the gas-phase reaction PbCl → Pb + Cl was studied in ωB97M(2)//PBE0-D3(BJ) (remark: spin-orbit coupling is treated only roughly), where its BDE at 298 K equals 304.8 kJ mol⁻¹. Within PBE0-D3(BJ), the gas-phase reaction SiH3(NHMe) → SiH3 + NHMe (remark: not checked against measurements) is found to have a BDE at 298 K of 379.7 kJ mol⁻¹ and an entropy of reaction, ΔS_rxn (T = 298 K, P = 1 bar) of 156 J/(mol K). the gas-phase reaction MgI2 → MgI + I was studied in ωB97M-V//PBE0-D3(BJ) (remark: not checked against measurements), where its BDE at 298 K equals 321.0 kJ mol⁻¹, its ΔrG (298 K, 1 bar) equals 283 kJ mol⁻¹, its ΔrG (500 K, 1 bar) equals 256 kJ mol⁻¹ and its ΔrG (700 K, 1 bar) equals 228 kJ mol⁻¹. the gas-phase reaction SnMe4 → SnMe3 + Me was studied in ωB97M(2)//PBE0-D3(BJ), where its BDE at 298 K equals 298.9 kJ mol⁻¹.